First-principles data

WC run on Au₄Ti in C2/m, #12 (remark: doubtful: it includes the strain energy of another functional's geometry) finished: energy per atom referenced to the I4/m structure = 56.17 meV per atom